Computed values

formula & space group & system & theory & remark & result & expt. \\
\hline
Pb$_{2}$AlTaO$_{6}$ & Fm$\bar{3}$m, #225 & - & HSE06 hybrid DFT & - & calculated largest eigenvalue gap in the neighborhood of the Fermi level 3.757 eV; calculated E$_{LUMO}$ − E$_{HOMO}$ 3.757 eV & - \\
CdO & I4/m & (101) surface, 10.4 Å film & HSE06 hybrid DFT & - & γ$_{surf}$ 0.51 J/m^2 & CdO (Fm-3m): mean surface energy 0.5 J/m² (rough surface enthalpy from heat of dissolution of powder, heat of solution calorimetry) \\
ordered Sr$_{3}$Hg$_{2}$Sn$_{0.5}$Ge$_{1.5}$ & C2, #5 & - & PET-MAD-S 1.6 (machine-learned potential) & - & speed of sound (shear waves, polycrystal) 1.810 km s⁻¹; elastic-constant Debye temperature T$_{D}$ 192.0 K & - \\
BaAgSn & P4/nmm, #129 & neutral Ba vacancy, 24-atom host supercell, chemical potentials taken from the elemental phases & HSE06 hybrid DFT & doubtful: it includes the strain energy of another functional's geometry & ΔE$_{f}$ 2.86 eV & - \\
CoCu$_{4}$Al$_{5}$ & C2/m, #12 & - & GGA-PBEsol & - & N(E) within ~0.2 eV of E$_{F}$ 0.328 states/eV per atom; G$_{H}$ 74.44 GPa; Young's modulus (Voigt–Reuss–Hill average) 188.5 GPa; Hill-averaged Poisson ratio 0.266; polycrystalline longitudinal elastic wave velocity v$_{l}$ 6.460 km s⁻¹; speed of sound (shear waves, polycrystal) 3.648 km s⁻¹ & - \\
Ir$_{4}$Zn$_{5}$ & - & thin film exposing the (110) face, parent-cubic {100} orientation, thickness of about 11 Å, with replacement of the outermost zinc by gallium & r2SCAN meta-GGA & - & N(E) within ~0.2 eV of E$_{F}$ 0.624 states/eV per atom & - \\
Sc2InS & R-3m & - & GGA-PBEsol & - & lowest optical phonon frequency at Γ (imaginary shown as negative) 102.7 1/cm & - \\
Pd$_{4}$Ag$_{5}$ & I4/mmm, #139 & (001) face, 6.0 Å thin film & HSE12s & doubtful: the k-mesh, or the interpolation on it, may be too coarse & WF 4.61 eV & - \\
AgCu$_{6}$ & Immm, #71 & (110) face, 4.2 Å thin film & HSE06 hybrid DFT & - & WF 4.58 eV & - \\
zinc silicate phase II & - & substitutional Ti on the Si site, site fraction 1/4 & HSE06 hybrid DFT & doubtful: it includes the strain energy of another functional's geometry & substitutional energy -0.45 eV & - \\
WFePd$_{6}$ & P4/mmm, #123 & - & HSE06 hybrid DFT & doubtful: the run may have ended in a false, metastable or unconverged electronic or spin state & N(E) within ~0.4 eV of E$_{F}$ 0.535 states/eV per atom; spin polarisation of the electronic states near the Fermi level -36.20 % & - \\
CrAl & Imma, #74 & (110) face, 6.1 Å thin film & TASK & doubtful & magnetic moment 1.02 μB/atom & - \\
SrAuP & I4$_{1}$md, #109 & (100) face, 4.3 Å thin film & HSE06 hybrid DFT & doubtful: this k-mesh is coarse for a metal & electron affinity χ 1.56 eV & - \\
BaGa$_{2}$Ge$_{2}$ & I4/mmm, #139 & - & GGA-PBEsol & without LO-TO splitting & highest optical phonon frequency at Γ 187 1/cm & - \\
Sc$_{4}$PdCu$_{2}$Ga & R$\bar{3}$m, #166 & neutral antisite Ga on the Sc sublattice (8-fold site), 32-atom simulation cell & r2SCAN+D3(BJ) & - & N(E) within ~0.4 eV of E$_{F}$ 0.627 states/eV per atom & - \\
ordered CuInS$_{1.5}$Te$_{0.5}$ & C2, #5 & substitutional Cd on the Cu site, site fraction 1/8 & HSE06 hybrid DFT & - & calculated largest eigenvalue gap in the neighborhood of the Fermi level 0.746 eV; calculated E$_{LUMO}$ − E$_{HOMO}$ 0.000 eV & - \\
ordered SrGa$_{1.5}$Al$_{2.5}$ & C222, #21 & substitutional Zn on the Al site (site 2 of 4), site fraction 1/15 & HSE06 hybrid DFT & - & substitutional energy -0.09 eV & - \\
Pd$_{3}$AuSb$_{8}$ & R$\bar{3}$, #148 & - & HSE06 hybrid DFT & - & N(E) within ~0.4 eV of E$_{F}$ 0.287 states/eV per atom & - \\
ordered Hf$_{0.75}$Zr$_{0.25}$Se$_{1.25}$Te$_{0.75}$ & Cm, #8 & - & HSE06+D3(BJ) & - & calculated E$_{LUMO}$ − E$_{HOMO}$ 0.089 eV & - \\
Sn$_{4}$PSe$_{3}$ & I4/mmm, #139 & (100) face, 8.7 Å thin film & HSE06 hybrid DFT & doubtful: it includes the strain energy of another functional's geometry & γ$_{surf}$ 0.21 J/m^2 & - \\
ordered Mg$_{0.25}$Cd$_{0.75}$S$_{0.75}$Se$_{0.25}$ & P3m1, #156 & (11$\bar{2}$0) face, 8.3 Å thin film & HSE06 hybrid DFT & - & γ$_{surf}$ 0.37 J/m^2 & - \\
Y$_{5}$PtSe$_{4}$ & I4/mmm, #139 & (100) face, 4.0 Å thin film & GGA-PBEsol & - & WF 3.27 eV & - \\
ordered Ga$_{0.8}$Al$_{0.2}$As$_{0.8}$Sb$_{0.2}$ & R3m, #160 & (11$\bar{2}$0) face, 8.1 Å thin film & GGA-PBEsol & - & γ$_{surf}$ 0.63 J/m^2 & - \\
AlCu & P2$_{1}$/m, #11 & (010) face, 10.0 Å thin film & HSE06 hybrid DFT & - & N(E) within ~0.2 eV of E$_{F}$ 0.297 states/eV per atom & - \\